Calculated properties

Compound  Space group  System  Method  Remark  Result
ScGa4AlN6  P3m1  neutral N vacancy (site 4 of 6), 36-atom cell  HSE06  -  calculated largest E_g near the Fermi energy 1.367 eV; calculated electronic gap between occupied and empty levels 1.187 eV; cell spin magnetic moment 1 Bohr magnetons; largest atomic spin magnetic moment 0.149 Bohr magnetons
GeBi2Te4  R-3m  Hg substituting for Bi, 12.5% Hg  r2SCAN+rVV10  -  cell length a 4.318 angstrom; lattice parameter c 41.79 angstrom; ⟨d⟩ from the doped site to its 6 NNs 3.340 angstrom; volumetric strain based on volume per atom -1.137 %
AgCu8  R-3  (0001) surface, 18.8 Å film  HSE06  -  density of states within about 0.2 eV of the Fermi energy 0.233 states/eV per atom
Hf4O2N3  No. 8  -  LDA  doubtful: it includes the strain energy of another functional's geometry  ΔH_f -2.73 eV atom⁻¹